DFT results

| Crystal | Symmetry | System | Theory | Remark | Result |
|---|---|---|---|---|---|
| AgSbH6 | Fm-3m, No. 225 | - | rSCAN | doubtful: it includes the strain energy of another functional's geometry | energy of formation 0.40 eV per atom |
| AgBi2O3F | P21/m | (010) surface, 5.3 Å film | PBEsol | - | electron affinity 3.33 eV |
| α-PbO2-type SnO2 | Pbcn | Re substituting for Sn, 1 in 8 | mBEEF | doubtful: differences from other cells or methods may come from unequal k-meshes, smearings or other settings | largest spin moment on one atom 2.419 μB |
| ZrNi2Si2 | I4/mmm | Cu substituting for Ni, 1 in 10 | HSE12s | - | density of states within about 0.4 eV of the Fermi level 0.344 states/eV per atom |